DFT results

- BaCaSr2Zr4O12 (space group No. 44): rigid-ion Morse (force field) highest zone-centre vibration of the computed cell 961.7 cm⁻¹
- Hf2ZrTiO8 (space group No. 82): DFT-PBEsol highest zone-centre vibration of the computed cell 735.3 cm⁻¹
- B20 cobalt monogermanide (space group No. 198): SevenNet-l3i5+D3(BJ) (machine-learned potential) highest zone-centre vibration of the computed cell 281.0 cm⁻¹
- Cs2SnBrClI4 (space group No. 107): SevenNet-l3i5+D3(BJ) (machine-learned potential) highest zone-centre vibration of the computed cell 242.0 cm⁻¹, energy of mixing from Cs2SnBr2I4 and Cs2SnCl2I4 in the I4/mmm structure -0.057 meV/atom
- PtS2, sheet: DFT-PBE highest zone-centre vibration of the computed cell 337.0 cm⁻¹
- ZnSe (zinc(II) selenide): DFT-PBEsol highest zone-centre vibration of the computed cell 213.6 cm⁻¹
- CuAg3O2 (space group No. 166): PBE+U highest zone-centre vibration of the computed cell 596.6 cm⁻¹, energy of mixing from Cu2O and Ag2O in the Pn-3m structure -9.673 meV/atom
- KAlTe2 (space group No. 140): DFT-PBE highest zone-centre vibration of the computed cell 330.4 cm⁻¹
- NaLiZn3Te4 (space group P-43m): DFT-PBEsol highest zone-centre vibration of the computed cell 376.0 cm⁻¹, energy of mixing from Na2Zn3Te4 and Li2Zn3Te4 in the P-43m structure 5.219 meV/atom
- 3C-aluminum nitride: DFT-r2SCAN highest zone-centre vibration of the computed cell 727.7 cm⁻¹
- Au8PbGe3 (space group No. 115): SevenNet-l3i5 (machine-learned potential) highest zone-centre vibration of the computed cell 181.6 cm⁻¹
- ScGaO3 (space group No. 161): MACE-MPA-0+D3(BJ) (machine-learned potential) highest zone-centre vibration of the computed cell 645.7 cm⁻¹
- Mg2SnZrO6 (space group No. 87): rigid-ion Morse (force field) highest zone-centre vibration of the computed cell 987.4 cm⁻¹
- cubic PbTiO3 (space group Pm-3m): DFT-PBE highest zone-centre vibration of the computed cell 765.5 cm⁻¹
- Al3SbP2 (space group No. 9): DFT-PBE highest zone-centre vibration of the computed cell 418.0 cm⁻¹, energy of mixing from AlP and AlSb in the F-43m structure 41.54 meV/atom
- SnSiC2 (space group No. 8): DFT-r2SCAN highest zone-centre vibration of the computed cell 822.5 cm⁻¹, energy of mixing from SiC and SnC in the P63mc structure 44.29 meV/atom
- Ag4Cu4ZnCd3 (space group No. 25): PET-OMAD-S (machine-learned potential) highest zone-centre vibration of the computed cell 294.5 cm⁻¹
- CsCdI3 (cesium cadmium triiodide) (space group No. 221): DFT (LDA) highest zone-centre vibration of the computed cell 140.3 cm⁻¹
- Li2MnFeV2O8 (space group No. 12): DFT-r2SCAN highest zone-centre vibration of the computed cell 851.5 cm⁻¹, largest spin moment on one atom 4.046 μB, energy of mixing from LiMnVO4 and LiFeVO4 in the Cmcm structure -2.727 meV/atom
- HfSnO4 (space group No. 65): DFT-PBEsol highest zone-centre vibration of the computed cell 761.5 cm⁻¹
- AlBN2 (space group No. 115): DFT-r2SCAN highest zone-centre vibration of the computed cell 951.5 cm⁻¹
- InGaAsP (space group Pmn21): PET-MAD-S 1.6 (machine-learned potential) highest zone-centre vibration of the computed cell 341.4 cm⁻¹
- Li4Sr3PbN4 (space group No. 121): PET-OMat-S (machine-learned potential) highest zone-centre vibration of the computed cell 633.3 cm⁻¹
- Al3InAs4 (space group No. 215): MACE-MPA-0 (machine-learned potential) highest zone-centre vibration of the computed cell 327.3 cm⁻¹
- LaScO3 (lanthanum scandate) (space group No. 156): SevenNet-0 (machine-learned potential) highest zone-centre vibration of the computed cell 697.8 cm⁻¹
- Ca2ZrTiO6 (space group Fm-3m): rigid-ion Morse (force field) highest zone-centre vibration of the computed cell 994.8 cm⁻¹
- Sc5Al2InN8 (space group Cmm2): PET-MAD-S 1.6+D3(BJ) (machine-learned potential) highest zone-centre vibration of the computed cell 725.9 cm⁻¹, energy of mixing from Sc5Al3N8 and Sc5In3N8 in the Cmm2 structure 33.04 meV/atom
- GaAl3PAs3 (space group No. 38): DFT-PBE highest zone-centre vibration of the computed cell 390.5 cm⁻¹
- SnSeS (space group No. 10): r2SCAN+D3(BJ) highest zone-centre vibration of the computed cell 316.3 cm⁻¹, energy of mixing from SnS2 and SnSe2 in the P-3m1 structure 6.859 meV/atom
- Li2TaNbO6 (space group R3): DFT-PBEsol highest zone-centre vibration of the computed cell 891.9 cm⁻¹, energy of mixing from LiTaO3 and LiNbO3 in the R3c structure 1.800 meV/atom
- MgZnF4 (space group No. 109): r2SCAN+D4 highest zone-centre vibration of the computed cell 530.2 cm⁻¹, energy of mixing from MgF2 and ZnF2 in the P42/mnm structure 1.682 meV/atom
- rock-salt strontia: MACE-MPA-0 (machine-learned potential) highest zone-centre vibration of the computed cell 298.6 cm⁻¹